Simulation summary

* F-43m phase of GaSb with Ge-for-Ga substitution at 6.25% of the Ga positions (doping level 1.1×10²¹ cm⁻³), periodic array of neutral dopants, at the undoped r2SCAN+rVV10 lattice, no spin-orbit coupling: TASK on r²SCAN geometries (remark: the same calculation in HSE06 missed its lab check) calculated band-gap change ΔE$_g$ for jellium electron doping of the pure host to the same carrier concentration -0.013 eV
* amorphous In-Ga oxide (In:Ga = 1:1), O atom (of those within 4 Å) whose 1s level changes most at interstitial H (charge -1): LAK ΔSCF on r²SCAN geometries (remark: not checked against measurements; a learned potential made the glass; without the cell's charged background, about 0.2 eV higher per unit of positive charge; some sites include a lasting rearrangement of the glass; most sites probably have a lower form) mean shift in O 1s core-electron binding energy (ΔCEBE) across 32 sites, measured from the oxygen average in the defect-free film -0.19 eV, minimum ΔE$_B$(O 1s) over 32 sites, referenced to the mean for O in the defect-free film -0.81 eV, O 1s BE shift vs. the defect-free film's O mean (highest of 32 sites) 0.59 eV, mean O 1s binding energy of the 3 sites bound to 3 Ga minus that of all O atoms in the defect-free film 0.23 eV, relative O 1s binding energy (O mean in the defect-free film set to zero), mean across the 7 sites with 2 In + 1 Ga coordination -0.39 eV, relative O 1s binding energy (O mean in the defect-free film set to zero), mean across the 4 sites with 2 In + 2 Ga coordination 0.09 eV
* amorphous In-Ga-Zn oxide (In:Ga:Zn = 1:3:2), Zn atom (bonded to 4 O; 3.36 Å from the defect) at interstitial H (charge -1; as H on metal; nearest metals Ga at 1.8 Å, In at 1.9 Å, Ga at 3.1 Å, Ga at 3.3 Å and Ga at 3.3 Å): LAK on r²SCAN geometries (remark: such values missed their lab check; a learned potential made the glass; usually not the lowest form at this charge; includes a lasting rearrangement of the glass) C_Q (e²qQ/h) of ⁶⁷Zn 33.2 MHz
* (2×1)-reconstructed Si(001) with all other surface sites left bare, band of the wag of SiH2 bonded to Ge and Si (one mode per cell) at the reacting site before the step SiH2* → SiH* + H* (bridging neighbouring atoms of two dimers in one row (Si and Ge)), 2.4 nm² cell: r²SCAN+rVV10 (remark: not checked against measurements) IR intensity per cell with the field normal to the surface 0.3 km/mol
* free-standing ($\bar{1}$11) slab of monoclinic (P21/c) Hf$_{0.5}$Zr$_{0.5}$O$_2$ with 6 cation layers, Hf and Zr in alternate planes, 2×1 cell, bare, doped with 2 Y for Hf and 1 O vacancy per 88 Å² cell, dopants in the middle layers: r²SCAN on r²SCAN+rVV10 geometries (remark: not checked against measurements) energy of solution of cubic bixbyite Y$_2$O$_3$ with formation of monoclinic HfO$_2$ 0.771 eV per Y, magnitude of the dopant-induced change in the vacuum potential step across the slab 0.18 eV
* O interstitial near the amorphous HfO$_2$/amorphous In$_2$O$_3$ interface, 5.0 Å into the amorphous In2O3 from interface 2, bonded to 2 In + 1 O at charge +2, bonded to 3 In at charge -2, Fermi level at the VBM of amorphous In2O3, against O2 molecules: HISS (remark: one site in one model; includes a wider rearrangement of the stack; the defect moves or rebonds away from this site; not converged with the cell's size; not checked against measurements) formation energy for a defect charge of 0 0.17 eV
* Si$_2$H$_6$ on Si-terminated NbSi$_2$(10$\bar{1}$2) with 3.9 preadsorbed N(CH$_3$)$_2$ per nm², 1.53 nm² cell: r²SCAN+rVV10//rev-vdW-DF2 (remark: the same calculation in rev-vdW-DF2 missed its lab check on clean surfaces; the layer rearranges into a higher form than its reference, and a lower one may exist; an adsorbed state may be short-lived; it may split as it lands) weakening of adsorption relative to the clean surface (positive if weaker) 0.60 eV
* an intermediate of the gas-phase silylation Pt(CH3)2(CO)2 + Si2H6 → Pt(SiH3)(CH3)(CO)2 + SiH3CH3, singlet, whose only reacting bonds are the old Pt-C and the new Pt-Si: PW6B95-D3(BJ)//ωB97X-D3(BJ) (remark: not checked against measurements) enthalpy at 298 K with respect to the infinitely separated reactants -10.1 kJ/mol
* Ag(111) surface, no adsorbates or surface termination groups, reaction TiCl4 → TiCl3* + Cl* (dissociative adsorption), 1.15 nm² cell: r²SCAN+rVV10 ZPE contribution to the adsorption energy of the precursor state before reaction -0.01 eV, difference in zero-point energy between the product and the separated reactants (product minus reactants) -0.01 eV
* p(2×2) asymmetric-dimer reconstruction of clean Ge(100), C atom (bonded to 2 H, C and Ga; C-C 1.53 Å, C-Ga 1.98 Å; one of 2 alike) of intact adsorbed GaEt3, coverage 0.78 per nm²: r²SCAN ΔSCF on r²SCAN+rVV10 geometries (remark: its lab check passed, but had no case like this; at best metastable, as a reacted form is lower) C 1s core-level binding energy (CLBE, from the surface's pre-adsorption vacuum level, aligned to one measured peak) 288.09 eV
* GaF$_3$(01$\bar{1}$2) (5-fold-coordinated site), reaction Ga* + CH3CN(g) → Ga(CH3CN)* at a top Ga atom (originally bonded to 5 F), 2.01 nm² cell: HSE06-D3(BJ)//r²SCAN+rVV10 (remark: not checked against measurements) ligand-uptake reaction energy -1.75 eV
* reaction SiBr* + H* → HBr* + Si* on Mo/Si-terminated tetragonal MoSi2(110): rev-vdW-DF2 (remark: this method missed its lab check; the path's real top is probably higher; only an estimate, as no saddle converged) activation barrier from reactants adsorbed at infinite separation 1.22 eV
* ZB GaAs, Te–Zn complex ($\mathrm{Te_{As}}$–$\mathrm{Zn_{Ga}}$), charge 0, atom: Te with 3 Ga at 2.65 Å and 1 Zn at 2.68 Å, part of the defect: r²SCAN ΔSCF (remark: such values missed their lab check, which had only other elements; one k-point can split like atoms by about 0.3 eV) ΔE$_B$(Te 3d) relative to Te_As (q = +1) -0.44 eV, initial-state component of the Te 3d XPS chemical shift, referenced to tellurium substituting for arsenic in the +1 charge state -0.47 eV, final-state contribution to the Te 3d core-level shift relative to Te on the As site in charge state +1 0.03 eV
* CH$_3$CHCH* → CH$_2$CHCH* + H* on the Ni/Si-terminated NiSi(010) surface (lattice parameters b < a < c): RPBE//rev-vdW-DF2 (remark: not checked against measurements) ΔE$_{rxn}$ (species adsorbed separately) 0.03 eV
* bare Cu(100), C atom (in C6H18N3Sn; bonded to 3 H and N; one of 6 alike) of reacted Sn(NMe2)4 (split into C6H18N3Sn (on Cu) and C2H6N (on Cu)), coverage 0.99 per nm²: r²SCAN ΔSCF on r²SCAN+rVV10 geometries (remark: not checked against measurements; other products may be lower) C 1s BE shift vs. C bonded to 3 H and N in Sn(NMe2)4(g) (WF of adsorbate-free surface added) -1.02 eV, ΔE$_B$(C 1s), initial-state part (vs. C bound to 3 H and N in gas-phase Sn(NMe2)4, adsorbate-free surface WF added) 0.76 eV, final-state (screening) part of the C 1s shift (relative to C bonded to 3 H and N in gaseous Sn(NMe2)4, after adding the adsorbate-free surface's work function) -1.78 eV
* gaseous SnH3(hmds)⁺, doublet, cation of: (bis(trimethylsilyl)amido)trihydridotin: ωB97X-D3(BJ) r(Sn-H) (center to ligand) 1.686 Å, Sn–N distance 2.125 Å, smallest hydrogen–tin–hydrogen angle 114 degrees, largest ∠H–Sn–H 116 degrees, minimum bond angle θ(H–Sn–N) 102 degrees, maximum H-Sn-N angle 105 degrees
* N on O's site with added H near the interface of amorphous Al2O3 on β-Ga2O3(-201), 1.1 Å into the β-Ga2O3 from interface 1: DFT (r2SCAN) (remark: one site in one model; shallow levels aren't counted; the passivant doesn't stay bonded at the defect; includes a wider rearrangement of the stack) stable charge with the Fermi level at the VBM of β-Ga$_2$O$_3$ 2 e, lowest-formation-energy charge state, E$_F$ at CBM of β-Ga$_2$O$_3$ 0.00 e
* the reaction Pt(CH3)2(CO)2* → Pt(CH3)(CO)2* + CH3* on Si-terminated PtSi(011) (axes b < a < c) precovered with 5.7 Cl per nm², 1.58 nm² cell: optB88-vdW//rev-vdW-DF2 (remark: the same calculation in rev-vdW-DF2 missed its lab check on clean surfaces' barriers; it binds differently on the clean surface) difference in gas-referenced transition-state energy between the covered and clean surfaces (covered − clean) 2.40 eV
* 1L CuLaP$_2$S$_6$ (CuInP$_2$S$_6$ prototype), uniform polarization reversal at fixed lattice: DFT (r2SCAN) (remark: not checked against measurements) E$_b$ for polarization reversal 246.26 meV per 10-atom cell
* product complex of the gas-phase ligand exchange Cu(dmap)2 + Al(CH3)2Cl → Cu(dmap)Cl + Al(dmap)(CH3)2, doublet; dmap: 1-dimethylamino-2-propoxide: PBE0-D3(BJ)//ωB97X-D3(BJ) (remark: not checked against measurements) enthalpy at 298 K with respect to the infinitely separated reactants -233.8 kJ/mol
* initially bare TiN(100), then modified (added H: 1.4 per nm²), recoil ejection of TiH from the surface, kick along the outward normal to the group TiH as a whole, which has 5 Ti-N bonds to the surface and whose Ti lies 1.75 Å below the highest atom, 0.71 nm² cell at 0 K: DFT (r2SCAN) mean Ti-N bond length between it and the substrate before the kick 2.15 Å, length of the group's internal Ti-H bond before the kick 1.75 Å, total QTAIM charge of the group prior to recoil 1.32 e, net Bader charge of the kicked titanium atom prior to recoil 1.84 e, avg. Bader charge (bonded N neighbors, pre-kick) -1.71 e
* the aqueous cleavage of the Si-H bond of SiH-H on an edge of a ten-atom cage cut from silicon and capped with H, as on a (100) face (a cluster model of silicon) by water (helped by H3PO4), 3 further explicit waters, etchant at 1 mol/L, direct path with no adduct: PBE0-D3(BJ)/SMD//B3LYP-D4 (remark: this method missed its lab check) effective activation Gibbs energy at 25 °C (maximum rise above the lowest preceding minimum, reactants included) 131.6 kJ/mol, lg(k/s⁻¹) per bond from Eyring theory at 25 °C and c(etchant) = 1 mol/L -10.3
* wurtzite GaN with 16.7% Mg and 16.7% Zr on the cation sublattice, (0001) film at +2% biaxial strain, one quasi-random Ga32Mg8Zr8N48 cell, uniform polarization reversal through the layered hexagonal structure: r²SCAN+rVV10 (remark: not checked against measurements) transition-state energy for polarization switching, relative to the initial polar state 239.9 meV per formula unit, total energy change on polarization reversal with the dopant configuration frozen -0.7 meV per formula unit, ½ΔP on switching, c-axis component 108.5 μC cm⁻²
* amorphous In-Ga oxide (In:Ga = 1:2), Ga atom (bonded to 4 O; 3.05 Å from the defect) at an O vacancy holding two H (charge 0; as two H on metals; the missing O was bonded to 2 Ga; nearest metals Ga at 1.7 Å, Ga at 1.9 Å, Ga at 2.6 Å, In at 3.4 Å and In at 3.5 Å): DFT (r2SCAN) (remark: not checked against measurements; a learned potential made the glass; includes a lasting rearrangement of the glass; with the core hole its sign may differ) Ga 1s binding energy shift without final-state effects, relative to the Ga average in the defect-free film -0.13 eV, initial-state contribution to the Ga 1s binding energy shift, referenced to the same atom with no defect present 0.03 eV